Calculated properties

Within RPBE//r²SCAN+rVV10, an inhibitor layer of acetone (bound by acetone → C3H5O* + ½ H2) on bare TiN(100) slab (1.78 nm² cell) (remark: r2SCAN+rVV10 missed its lab check on layers' densities and losses) is found to have a saturation coverage, until sites run out or further molecules gain over 0.5 eV less than the first of 3.4 molecules per nm². Within optB88-vdW//r²SCAN+rVV10, an inhibitor layer of 1-octanethiol (bound by OctSH + OH* → C8H17S* + H2O) on a-HfO2 (6.7 OH/nm²) (1.19 nm² cell) (remark: r2SCAN+rVV10 missed its lab check on layers' densities and losses; one patch of a glass that a learned potential made; the full layer is unfavourable at 200 °C and 100 Pa) is found to have a saturation coverage, until sites run out or further molecules gain over 0.7 eV less than the first of 4.2 molecules per nm². An inhibitor layer of (tert-butyl)(dimethylamino)dimethylsilane (bound by SiMe2(tBu)(NMe2) → SiC8H20N* + ½ H2) on bare tungsten(110) (1.48 nm² cell) was studied in rev-vdW-DF2//r²SCAN+rVV10 (remark: r2SCAN+rVV10 missed its lab check on layers' densities and losses; its electronic state is in doubt), where its saturation coverage, until sites run out or further molecules gain over 0.9 eV less than the first equals 2.0 molecules per nm².